Computed values

Task: estimate the r²SCAN result for a Zn atom (bonded to 5 O and 1 H; to 5 O without the defect; 1.80 Å from the defect) at interstitial H (charge -1; as H on metal; nearest metals Ga at 1.6 Å, Zn at 1.8 Å, Ga at 2.8 Å, Ga at 2.9 Å and In at 3.1 Å) in non-crystalline In–Ga–Zn oxide with [In]:[Ga]:[Zn] = 1:4:1 (remark: not checked against measurements; a learned potential made the glass; usually not the lowest form at this charge; includes a lasting rearrangement of the glass; without the cell's charged background, about 0.2 eV higher per unit of positive charge; with the core hole its sign may differ).
Answer: ΔE_B(Zn 1s, initial state) with respect to the pristine-film Zn average 0.10 eV and initial-state Zn 1s core-level binding energy shift relative to the same atom in the defect-free structure -0.09 eV

Task: estimate the DD-RSH-CAM result for K incorporated on the B sublattice in Al7BN8 in No. 8 (chemically ordered alloy) (remark: not converged with the cell's size).
Answer: ZPL energy for electron capture by the -1 charge state 3.83 eV, relaxation energy for electron capture in charge state -1 0.99 eV, mean phonon energy E_ph for capture of an electron by the -1 charge state 80 meV, lower-bound Huang-Rhys factor for capture of an electron by the defect with charge -1 12.4, classical nonradiative multiphonon (NMP) barrier for electron capture in charge state -1 2.05 eV and vertical emission energy for radiative electron capture by the -1 state 2.84 eV

Task: estimate the PBEsol on HSE06 geometries result for Mg on Si's site next to interstitial F in 4H-SiC in P63mc (4H polytype, charge 0, spin 1/2, on the quasi-cubic site of Si, about Cs symmetry, nucleus: Mg with 1 F at 1.79 Å, 4 C at 2.02 to 2.29 Å and 3 Si at 2.56 to 2.64 Å, part of the defect, 2.19 Å from the atom with the most spin).
Answer: ²⁵Mg quadrupolar coupling constant C_Q -15.6 MHz and net spin within the atom's Voronoi cell 0.041 electrons

Q: What does LAK on r2SCAN geometries give for an In atom (bonded to 6 O; 2.88 Å from the defect) at interstitial H (charge -1; as a hydroxyl; nearest metals Ga at 2.5 Å, In at 2.7 Å, In at 2.9 Å, In at 2.9 Å and In at 3.0 Å) in non-crystalline In–Ga–Zn oxide with [In]:[Ga]:[Zn] = 3:2:1 (remark: such values missed their lab check, which had only other elements; a learned potential made the glass; it may ionize in a larger cell; metals trap two of the electrons, and in HSE06 such forms are almost never as stable as charge +1; includes a lasting rearrangement of the glass)?
A: The ¹¹⁵In quadrupolar coupling constant C_Q is 308 MHz.

Task: estimate the B3LYP-D4/C-PCM with 12 explicit outer waters result for [WO(C6H4O2)2(OH)]− in water (octahedral, singlet, ligand bound by 4 phenolic O; ligand, in any protonation state: catecholate).
Answer: ⟨r(W–O_phenolic)⟩ 2.024 Å, average W–O(oxo) bond length 1.753 Å, average W–O(hydroxide) bond length 1.878 Å, hydrogen-bond number N_HB (donor: solute, acceptor: outer waters) 1 and number of HOH···solute hydrogen bonds from the outer waters 5

Task: estimate the r²SCAN result for aluminum antimonide in No. 216 (under uniaxial tension along [111], all other stress components relaxed).
Answer: deformation energy ΔE at 1% strain in tension 0.9 meV per atom, deformation energy ΔE at 2.5% strain in tension 5.7 meV per atom, deformation energy ΔE at 5% strain in tension 22.0 meV per atom, deformation energy ΔE at 7.5% strain in tension 48.1 meV per atom, deformation energy ΔE at 10% strain in tension 82.7 meV per atom and deformation energy ΔE at 12.5% strain in tension 124.0 meV per atom

Q: What does harmonic transition-state theory on RPBE//rev-vdW-DF2 give for the reaction SiCl4* → SiCl3* + Cl* on Si-terminated IrSi(011) (axes b < a < c) precovered with 19.1 Ir per nm² (1.57 nm² cell) (remark: the surface itself rearranges; may be too fast, as any rise to the separated fragments isn't counted; the reactant is unbound in this method, so this means little)?
A: The log10 of the forward rate constant in s⁻¹ at 200 °C is 6.5, the log10 of the forward rate constant in s⁻¹ at 300 °C is 7.5 and the log10 of the forward rate constant in s⁻¹ at 400 °C is 8.2.

Q: What does rev-vdW-DF2 give for the elementary step SiCl4* → SiCl3* + Cl* on Si-terminated WSi2(112) (tetragonal phase) at an initial Cl* coverage of 8.0 nm⁻² (supercell area of 1.24 nm²) (remark: the layer has a lower arrangement that the search missed; the barrier may be too high, as the path starts above the reactants' lowest state; the surface itself rearranges; the layer rearranges into a higher form than its reference, and a lower one may exist; may include a further rebuilding of the surface)?
A: The Cl-Si separation at the saddle point for the dissociating bond is 2.31 Å, the magnitude of the imaginary frequency at the transition state in the rigid-slab approximation is 98 1/cm, the Bader charge on the adsorbate in the transition state (net) is -0.35 e and the change in forward activation energy on including zero-point energy is -0.02 eV.